Computed values

bare Cu(111), full inhibitor layer of benzotriazole (bound by benzotriazole → C6H4N3* + ½ H2), 1.48 nm² cell, 4.7 molecules per nm² by optB88-vdW//r²SCAN+rVV10 (remark: r2SCAN+rVV10 missed its lab check on layers' densities and losses) -> mean reaction energy, ΔE_rxn, per molecule -1.11 eV, re-adsorption reaction energy of the least strongly bound molecule -0.89 eV
OH-terminated amorphous Al2O3 (7.2 OH nm⁻²), full inhibitor layer of 1-octanethiol (bound by OctSH + OH* → C8H17S* + H2O), 1.11 nm² slab cell, inhibitor loading 4.5 molecules/nm² by rev-vdW-DF2//r²SCAN+rVV10 (remark: r2SCAN+rVV10 missed its lab check on layers' densities and losses; one patch of a glass that a learned potential made; the full layer is unfavourable at 200 °C and 100 Pa; the slab has a lower form) -> mean reaction energy, ΔE_rxn, per molecule -0.09 eV, re-adsorption reaction energy of the least strongly bound molecule 0.34 eV
amorphous HfO2 with 6.7 OH per nm², full inhibitor layer of (dimethylamino)trimethylsilane (bound by SiMe3(NMe2) + H* → SiC3H9* + C2H7N), 1.19 nm² cell, 2.5 molecules per nm² by optB88-vdW//r²SCAN+rVV10 (remark: r2SCAN+rVV10 missed its lab check on layers' densities and losses; one patch of a glass that a learned potential made; sensitive to the site) -> mean reaction energy, ΔE_rxn, per molecule -0.97 eV, re-adsorption reaction energy of the least strongly bound molecule -0.85 eV